Calculated properties

[HSE06] h-boron nitride, O_N-Si_B associate, at the measured lattice, charge -2, C1 symmetry, atom: the defect's O, with 2 B as neighbours: highest local vibrational mode (LVM) frequency with only this atom allowed to move = 895 cm⁻¹